First-principles data

We ran PET-OMat-S (machine-learned potential) on monoclinic Mg$_{2}$ZnCdS$_{4}$ in Cm, no. 8 and found that its formation energy is -1.07 eV/atom.
We ran DFT (LDA) on rhombohedral Sc$_{2}$N in R$\bar{3}$m, no. 166 (remark: doubtful: it includes the strain energy of another functional's geometry) and found that its formation energy is -1.59 eV/atom.